DFT results

low-density a-InGaZnO4 (ρ = 5.53 g/cm³), O atom (of those within 4 Å) whose 1s level changes most at an O vacancy holding one H (charge +1) by LAK ΔSCF on r2SCAN geometries (remark: not checked against measurements; a learned potential made the glass; some sites aren't minima in HSE06; some sites include a lasting rearrangement of the glass) => 1σ spread of the O 1s core-level binding-energy shift over 24 sites 0.52 eV
amorphous InZnO_x (In/Zn = 1/1), O atom (of those within 4 Å) whose 1s level changes most at interstitial H (charge -1) by r2SCAN ΔSCF (remark: not checked against measurements; a learned potential made the glass; some sites may ionize in a larger cell; some sites include a lasting rearrangement of the glass; most sites probably have a lower form) => 1σ spread of the O 1s core-level binding-energy shift over 16 sites 0.33 eV
amorphous GaZnO_x (Ga/Zn = 2/1), hydroxyl's O at interstitial H (charge +1) by LAK ΔSCF on r2SCAN geometries (remark: a learned potential made the glass; some sites include a lasting rearrangement of the glass) => 1σ spread of the O 1s core-level binding-energy shift over 6 sites 0.35 eV
amorphous In-Zn oxide (In:Zn = 1:5), O atom (of those within 4 Å) whose 1s level changes most at an O vacancy holding one H (charge +1) by HSE06 ΔSCF on r2SCAN geometries (remark: not checked against measurements; a learned potential made the glass; some sites include a lasting rearrangement of the glass) => 1σ spread of the O 1s core-level binding-energy shift over 6 sites 0.52 eV
amorphous phase of In-Ga-Zn-O with 2:1:2 cation stoichiometry, hydroxyl's O at an O vacancy holding two H (charge +2) by r2SCAN ΔSCF (remark: a learned potential made the glass; some sites aren't minima in HSE06) => 1σ spread of the O 1s core-level binding-energy shift over 4 sites 0.30 eV
amorphous In-Ga-Zn oxide (In:Ga:Zn = 3:2:1), hydroxyl's O at interstitial H (charge +1) by HSE06 ΔSCF on r2SCAN geometries (remark: a learned potential made the glass; some sites include a lasting rearrangement of the glass) => 1σ spread of the O 1s core-level binding-energy shift over 8 sites 0.31 eV
amorphous phase of In-Ga-Zn-O with 1:2:1 cation stoichiometry, hydroxyl's O at interstitial H (charge -1; with two electrons trapped on metals) by HSE06 ΔSCF on r2SCAN geometries (remark: a learned potential made the glass; some sites may ionize in a larger cell; most sites include a lasting rearrangement of the glass; most sites are probably less stable than at charge +1) => 1σ spread of the O 1s core-level binding-energy shift over 16 sites 0.59 eV
amorphous phase of In-Ga-Zn-O with 4:2:3 cation stoichiometry, O atom (of those within 4 Å) whose 1s level changes most at an O vacancy holding one H (charge +1) by LAK ΔSCF on r2SCAN geometries (remark: not checked against measurements; a learned potential made the glass; some sites include a lasting rearrangement of the glass) => 1σ spread of the O 1s core-level binding-energy shift over 18 sites 0.35 eV
amorphous phase of In-Ga-Zn-O with 1:3:2 cation stoichiometry, O atom (of those within 4 Å) whose 1s level changes most at an O vacancy (charge +2) by HSE06 ΔSCF on r2SCAN geometries (remark: not checked against measurements; a learned potential made the glass; some sites include a lasting rearrangement of the glass) => 1σ spread of the O 1s core-level binding-energy shift over 19 sites 0.49 eV
amorphous InGaO_x (In/Ga = 1/1), hydroxyl's O at interstitial H (charge +1) by r2SCAN ΔSCF (remark: a learned potential made the glass; some sites include a lasting rearrangement of the glass) => 1σ spread of the O 1s core-level binding-energy shift over 16 sites 0.39 eV
amorphous In-Ga oxide (In:Ga = 1:2), O atom (of those within 4 Å) whose 1s level changes most at an O vacancy holding one H (charge +1) by r2SCAN ΔSCF (remark: not checked against measurements; a learned potential made the glass; some sites include a lasting rearrangement of the glass) => 1σ spread of the O 1s core-level binding-energy shift over 6 sites 0.36 eV
amorphous phase of In-Ga-Zn-O with 4:1:1 cation stoichiometry, hydroxyl's O at an O vacancy holding two H (charge +2) by LAK ΔSCF on r2SCAN geometries (remark: a learned potential made the glass; some sites include a lasting rearrangement of the glass) => 1σ spread of the O 1s core-level binding-energy shift over 4 sites 0.27 eV